First-principles data

- Mg3Rh4Al (R-3m): r²SCAN cell volume per atom 14.3 Å3/atom